formula	symmetry	system	functional	remark	result	experimental value
InSiSe3	#162	-	HSE06+D3	-	calculated band gap 1.64 eV	-
CsMgP	#129	-	r2SCAN+rVV10	-	formation energy -0.81 eV/atom	-
AlP	#61	gap: HSE06, wavelength: 589, thickness: 500	r2SCAN with independent particles and HSE06's gap, at long wavelengths	-	long-wave refractive index by independent particles 2.69; long-wave birefringence by independent particles 0.034	AlP (F-43m): refractive index = 3.03 (near the band gap wavelength)
LiIrAl2(111) slab	#225	-	RPBE	on (111), next to Al and Ir	barrier to splitting gaseous H2 in RPBE 0.65 eV; transition-state energy for splitting H2 in RPBE 0.65 eV	-